Simulation summary

Compound  Space group  Case  Theory  Remark  Result
Cp adsorbed on N-terminated ε-TaN(10-11)  -  -  rev-vdW-DF2  this method missed its lab check  E_form using CH4 gas and H2 gas as references 3.66 eV
dissociation of cyclo[CH(SiH)CHCHCHCH]* into cyclo[CH(Si)CHCHCHCH]* and H* on the Si-terminated (011) surface of MnP-type RhSi (axes b < a < c)  -  -  harmonic transition-state theory on r²SCAN+rVV10//rev-vdW-DF2  the same calculation in rev-vdW-DF2 missed its lab check on barriers  log10 k_fwd (s⁻¹) at 200 °C 8.0; log10 k_fwd (s⁻¹) at 300 °C 8.9; log10 k_fwd (s⁻¹) at 400 °C 9.6; log10 of the reverse rate constant in s⁻¹ at 300 °C, per site at unit coverages 11.8
Re(0001) substrate with a pseudomorphic Ag coating  -  -  rev-vdW-DF2  the same calculation in r2SCAN+rVV10 missed its lab check on wetting  ΔE per atom for adding monolayer 1 from unstrained bulk metal (< 0 for wetting) -0.27 eV; energy change per atom on transferring metal from its unstrained bulk to monolayer 2 0.00 eV; energy change per atom on transferring metal from its unstrained bulk to monolayer 3 0.03 eV; change in surface free energy from the first ML at 0 K, with the metal chemical potential set to the bulk metal -0.64 J m-2; −E_ads per atom for the first monolayer, relative to free atoms (positive = bound) 3.03 eV; ΔE_bury per atom (first ML beneath one substrate layer) 1.65 eV
OH-terminated amorphous HfO2 (6.7 OH nm⁻²)  -  Br atom (bonded to Hf, and to Hf of the surface) of intact adsorbed HfBr4, coverage = 0.84/nm2  HSE06 ΔSCF on r²SCAN+rVV10 geometries  its lab check passed, but had no case like this; one small patch, and a learned potential made the glass  Br 3d5/2 XPS peak position on a binding-energy scale zeroed at the adsorbate-free surface's vacuum level and calibrated with one measured line 73.36 eV
3R-MoS2  R3m  interstitial As, with the pure elements as reservoirs  HSE  a lower state may be missing; not checked against measurements  E_form (E_F at midgap) 4.26 eV; stable charge state q at midgap E_F -1 e; ΔE_f(q = +3) with the Fermi energy at the VBM 3.34 eV; ΔE_f(q = +2) with the Fermi energy at the VBM 3.56 eV; ΔE_f(q = +1) with the Fermi energy at the VBM 3.90 eV; ΔE_f(q = -1) with the Fermi energy at the VBM 4.93 eV
GeS2 (amorphous)  -  reaction Ge-S + HF → Ge-F + H-S of one molecule with one Ge-S bond, single typical site: bond length 2.27 Å, Ge under attack with 4 S neighbors, departing S with 2 Ge neighbors and a bond angle of 82°  transition-state theory on r²SCAN+rVV10  not checked against measurements; a learned potential made the glass; no tunnelling or back reaction  log10 prefactor (s⁻¹, incl. ZPE term, 900 °C) 13.1
clean (111) facet of Cu  -  methanesulfonic acid adsorbed, in-plane cell area 0.88 nm², pressure of the gas 10 Pa  transition-state theory on rev-vdW-DF2//r²SCAN+rVV10  this method missed its lab check on desorption  log10 of the equilibrium fractional coverage of the molecular (non-dissociated) precursor state at 250 °C, ignoring its reactions -8.0
amorphous InGaZnO4  -  Zn atom (bonded to 3 O and 1 H; to 4 O without the defect; 1.69 Å from the defect) at interstitial H (charge -1; as H on metal; nearest metals Zn at 1.7 Å, Zn at 1.7 Å, Ga at 2.8 Å, Zn at 3.4 Å and Ga at 3.5 Å)  HSE06 on r²SCAN geometries  such values missed their lab check; a learned potential made the glass; usually not the lowest form at this charge; includes a lasting rearrangement of the glass; the sign means little, as η is near 1  ⁶⁷Zn NQCC (C_Q) -21.8 MHz
electron-impact cracking of TiF4(NH3) gas to TiF4⁺ + NH3 + 2e⁻  -  -  PBE0-D3(BJ)//ωB97X-D3(BJ)  not checked against measurements  0 K thermochemical threshold energy 15.04 eV
adsorbate-free Si(001)-(2×1) strained biaxially by +1.5% in the surface plane  -  reaction GeH4(g) → GeH3* + H* (dissociative adsorption) at the two atoms of one dimer (bare Si and bare Si), 2.44 nm² supercell  transition-state theory on RPBE//r²SCAN+rVV10  r2SCAN+rVV10 missed its lab check on barriers  log₁₀ of the rate of crossing the barrier from the gas, per free site, in s⁻¹, at p = 1 Torr and T = 400 °C 0.5; log₁₀ of the rate of crossing the barrier from the gas, per free site, in s⁻¹, at p = 1 Torr and T = 600 °C 1.1; log₁₀ of the rate of crossing the barrier from the gas, per free site, in s⁻¹, at p = 1 Torr and T = 800 °C 1.5; log₁₀ of the rate of crossing the barrier from the gas, per free site, in s⁻¹, at p = 1 Torr and T = 1000 °C 1.8
the aqueous cleavage of the Si-O bond of Si(OSiH3)2F-OSiH3 (a cluster model of SiO2) by acid hydrolysis with H3O⁺  -  3 further explicit waters, etchant at 1 mol/L, associative path  DLPNO-CCSD(T)/CBS//B3LYP-D4 plus ωB97M-V/SMD solvation  this method missed its lab check; the change with temperature is unreliable; probably too high, as the hydronium must stay beside the bond  log₁₀(k_TST/s⁻¹) per bond (80 °C, [etchant] = 1 M) -5.5; log₁₀(k_TST/s⁻¹) per bond (160 °C, [etchant] = 1 M) -3.9
amorphous SiO2 surface with an OH density of 4.1 nm⁻²  -  reaction O-H* + Ru(tmm)(CO)3 → O-Ru(CO)3(tmm·H)* (Ru(tmm)(CO)3 = tricarbonyl(trimethylenemethane)ruthenium) at a full inhibitor layer of acetic acid (bound by AcOH + OH* → C2H3O2* + H2O; 3.4 per nm²), surface cell area 1.45 nm²  ωB97M-V//r²SCAN+rVV10  not checked against measurements; one patch of a glass that a learned potential made; the slab has a lower form  adsorbed-product state energy with respect to the isolated reactants 0.58 eV
interstitial Co inside the layer in free-standing monolayer 2H-WS2  -  -  dielectric-dependent range-separated hybrid r²SCAN  the same atoms are lower as another defect; such values missed their lab check  transition level ε(+2/+1) measured from the VBM 0.13 eV; transition level ε(+2/+1) measured down from the CBM 2.80 eV; ε(+2/+1) vs. vacuum -6.31 eV; transition level ε(+1/0) measured from the VBM 1.12 eV; transition level ε(+1/0) measured down from the CBM 1.80 eV; ε(+1/0) vs. vacuum -5.31 eV
(3-dimethylaminopropyl)dimethylindium adsorbed on bare wurtzite ZnO(10-10)  -  coverage 0.75 per nm², intact  rev-vdW-DF2//r²SCAN+rVV10  not checked against measurements; partly dissociated, with a bond stretched by over 18%  ΔE_ads (negative means binding) -1.92 eV
gaseous tris(acetylacetonato)iridium (Ir(acac)3)  -  C atom (bonded to H and 2 C; one of 3 alike), in the isolated-molecule limit  r²SCAN+rVV10  -  r(C-H) 1.08 Å; bond distance R(C–C) 1.40 Å
dissociative electron attachment to gas-phase PbOF yielding O⁻ and PbF  -  -  ωB97M-V//ωB97X-D3(BJ)  not checked against measurements  0 K thermochemical threshold energy 1.22 eV
F on O's site in amorphous In-Ga-Zn oxide (In:Ga:Zn = 2:3:1)  -  at an O site originally bonded to Ga at 1.86 Å, Ga at 1.87 Å, In at 2.30 Å  r²SCAN  a learned potential made the glass; not checked against measurements; one site in one model  transition level ε(+1/−1) measured down from the CBM -0.76 eV
B4C  Cm  sulfur atom occupying a carbon lattice site (S_C), 2a site, CN = 6 (B), d_avg = 1.74 Å  r²SCAN with HSE06 band edges  such peaks were too low in GaN  emission maximum assuming radiative hole capture by a center of charge +1 1.79 eV
gaseous Pd(acac)  -  name: (acetylacetonato)palladium  PBE0-D3(BJ)//ωB97X-D3(BJ)  not checked against measurements  ionization energy without geometry relaxation 7.84 eV; IE_ad 7.47 eV; EA (vertical) 0.38 eV; electron affinity (adiabatic) 0.69 eV; vertical detachment energy of the anion 1.27 eV
Ru(Me-amd)2(CO)2/Al(CH3)3 thermal ALD process for Ru on Ru(10-15)  -  doses: 10 Pa for 2 s then 100 Pa for 10 s, with 5 s purges, Me-amd: N,N'-dimethylacetamidinate  a mean-field microkinetic model on optB88-vdW//rev-vdW-DF2 (worse than guessing on published processes)  this model missed its lab check; every site acts as a step edge in the model; the precursor already loosens a ligand as it lands; the model has no sink for the precursor's carbon, so any that stays limits growth; no growth of Ru, with solid C favoured; that may be false, as this functional puts deposition too far uphill  net Ru loading per cycle at T = 100 °C 0.00 atoms/nm²; net Ru loading per cycle at T = 200 °C 0.00 atoms/nm²; net Ru loading per cycle at T = 300 °C 0.00 atoms/nm²; net Ru loading per cycle at T = 400 °C 0.00 atoms/nm²
the gas-phase dissociation Hf(OH)3 → Hf(OH)2 + OH  -  -  ωB97M-V//ωB97X-D3(BJ)  not checked against measurements  bond cleavage energy at 0 K 5.34 eV
the Ta adatom on Si-terminated CuAl2-type Ta2Si(211)  -  ideal cut  RPBE  not checked against measurements; its lowest form is Ta on Si's site plus Si adatom; another, rearranged cut of this plane is lower; this ideal face wouldn't be stable in equilibrium  effective formation energy, measured from the perfectly stoichiometric bulk crystal at 300 °C 0.94 eV
gaseous SO2F  -  name: fluorodioxosulfur  r²SCAN-D4//ωB97X-D3(BJ)  this method's mean absolute error is over its lab check's limit  electron affinity (adiabatic) 3.58 eV
Ba-doped, O-deficient tetragonal ZrO2 (P42/nmc) with Ba on 6.25% of cation sites and compensating vacancies on 3.12% of O sites  -  fully relaxed, single Zr30Ba2O62 SQS  r²SCAN  not checked against measurements; the tetragonal cell is distorted, and is tetragonal only on average  shortest edge length of the pseudo-cubic unit cell 5.137 Å; middle pseudocubic lattice parameter 5.154 Å; longest cell edge in the pseudocubic setting 5.250 Å
amorphous Si3N4, surface groups: 4.3 NH2/nm² + 4.3 NH/nm²  -  reaction [CHO2]* + HfCl4 → Cl* + [CHO2]HfCl3 at a full inhibitor layer of HCOOH (bound by HCOOH + NH2* → CHO2* + NH3; 4.3 per nm²), surface cell area 1.16 nm²  HSE06-D3(BJ)//r²SCAN+rVV10  not checked against measurements; its edge-sharing tetrahedra may be unusually reactive; one patch of a glass that a learned potential made; the slab has a lower form  energy of the transition state with respect to the separated reactants 0.25 eV; E_TS − E_IS, with the adsorbed state as initial state (IS) 1.92 eV; adsorbed-product state energy with respect to the isolated reactants -0.94 eV; reaction energy from the separated reactants to the separated products 0.17 eV
4H-SiC  -  chromium atom occupying a carbon lattice site (Cr_C), 2a site, CN = 4 (Si), d_avg = 1.89 Å  HSE  this method missed its lab check  minimum stable charge state -1 e
TS1 for Si-N cleavage of Si(OH)3-NHBH2 (SiBN cluster model) by aqueous F⁻  -  3 further explicit waters, etchant at 1 mol/L, associative path; at this point: Si-F forms  B3LYP-D4/C-PCM  -  distance between the central Si and the leaving N 1.756 Å; abs(ν_imag) 153 1/cm; length of the forming Si–F bond 2.169 Å; attack angle relative to the bond to the leaving group 81 deg
wurtzite GaN alloyed with Lu at 33.3% of the cation sites  -  (0001) thin film under +3% biaxial strain, one quasirandom Ga32Lu16N48 supercell, monodomain state  GGA-PBEsol  not checked against measurements  piezoelectric coefficient e33 2.57 C/m2; piezoelectric coefficient e31 -0.47 C/m2; piezoelectric coefficient e15 -0.11 C/m2; e31,f -2.01 C/m2
NbOI2-type NbOBr2 monolayer  -  at -2% strain along the halogen-bridged axis with the other axis held, relaxed from a polar start  LDA  not checked against measurements; it has no polar well  lattice constant along the metal-oxygen chain axis 3.814 Å; lattice constant along the halogen-bridged axis 6.765 Å; thickness between the outermost atomic planes 4.17 Å; metal dimerization (long minus short metal-metal distance across the halogen bridges) 0.885 Å; 2D stress along the metal-oxygen chain axis (positive if tensile) -0.05 N/m; 2D stress along the halogen-bridged axis (positive if tensile) -1.40 N/m
the gas-phase dissociation NHEt → NEt + H  -  parent molecule: ethylaminyl radical  B2GP-PLYP-D3(BJ)//ωB97X-D3(BJ)  not checked against measurements  bond cleavage energy at 0 K 3.57 eV
the reaction RhH(CO)* → Rh(CO)* + H* on Rh(111)  -  -  rev-vdW-DF2  this method missed its lab check  transition-state energy relative to the adsorbed reactant 0.25 eV
hexagonal wurtzite GaN having Be on 18.8% of its cation sites and compensating vacancies on 6.25% of its N sites  -  fully relaxed, single Ga39Be9N45 SQS  r²SCAN  not checked against measurements  unit-cell dimension a 3.146 Å; unit-cell edge c 5.109 Å